crystal & space group & theory & average volume per atom [Å³ per atom] \\
\hline
SbAl3As4 & P3m1, no. 156 & rev-vdW-DF2 & 25.7 \\